According to DFT (r2SCAN), Ba3In(BO3)3 (space group R-3, #148) has an electron eff. mass (ab plane) of 0.75 m_e and a c-axis electron effective mass of 0.56 m_e.

According to r²SCAN+U+rVV10, BaMnSn2F8 (space group P-1, #2) has an absolute value of the spin moment μS at the Mn site (SOC included) of 4.19 μB.

According to r²SCAN+rVV10, C21H30AgF6Sb (space group R3, #146) has a calculated density of 2.04 g/cc.

At the r²SCAN+rVV10 level, C20H19NO4S (space group P1) shows an average partial charge on carbon by Bader partitioning of 0.23 e, an average partial charge on hydrogen by Bader partitioning of 0.07 e, an average partial charge on oxygen by Bader partitioning of -1.19 e, an average partial charge on nitrogen by Bader partitioning of -1.28 e and an average partial charge on sulfur by Bader partitioning of 0.03 e.

According to DFT (r2SCAN), CaLaNi4Sn2 (space group P-6m2) has a R at λ = 450 nm of 43 %, a R at λ = 550 nm of 47 %, a R at λ = 633 nm of 48 % and a R at λ = 650 nm of 49 %.

At the r²SCAN+rVV10 level, Zr4CTe5 (space group C2/m, #12) shows a N(EF) with SOC of 0.54 per eV per atom.

According to r²SCAN+rVV10, C14H28Cu2O20 (space group P-1, #2) has a number of 3d electrons per copper atom in filled states of 9.2, a normalized first moment of the occupied Cu 3d projected density of states about the VBM of -1.98 eV, a number of 1s electrons per hydrogen atom in filled states of 0.4, a normalized first moment of the occupied H 1s projected density of states about the VBM of -7.31 eV, a number of 2p electrons per carbon atom in filled states of 2.5 and a normalized first moment of the occupied C 2p projected density of states about the VBM of -5.30 eV.

At the DFT (r2SCAN) level, Mg2Ir3Sn (space group R-3m, #166) shows an electronic DOS at the Fermi energy of 0.61 per eV per atom.

According to DFT (r2SCAN), CoNi5 (space group Cmmm) has a 3d-projected local density of states at the Fermi level per eV per cobalt atom of 1.29 and a 3d-projected local density of states at the Fermi level per eV per nickel atom of 0.78.

According to DFT (r2SCAN), BaYCu2O5 (space group P4/mmm, #123) has an elastic tensor component C11 of 279 GPa, an elastic tensor component C12 of 175 GPa, an elastic tensor component C13 of 63.3 GPa, an elastic tensor component C33 of 214 GPa, an elastic tensor component C44 of 53.1 GPa and an elastic tensor component C66 of 129 GPa.

At the DFT (r2SCAN) level, Cs2AmF6 (space group P-3m1, #164) shows a site-resolved magnetic moment (Am) of 4.49 μB.

At the DFT (r2SCAN) level, La2MnIr3Ge4 (space group P-4m2, #115) shows a theoretical band gap including spin-orbit coupling of 0.00 eV.